cubic sodium hydride [Fm-3m, no. 225]
functional: rVV10
E_form: -0.28 eV atom⁻¹
lab value: formation enthalpy -13.8 kcal/mol (rock-salt, 298 K)

orthorhombic PtZr [Cmcm, no. 63]
functional: PET-MAD (a learned potential that was trained on r2SCAN), at its own relaxed structure and not DFT's
E_form: -1.21 eV atom⁻¹
lab value: formation enthalpy -190 kJ/mol

monoclinic AuTeI [P21/c, no. 14]
functional: B3LYP
remark: it relaxed far from the starting structure
E_form: -0.18 eV atom⁻¹

hexagonal Co3LuB2 [P6/mmm, no. 191]
functional: vdW-DF2
E_form: -0.40 eV atom⁻¹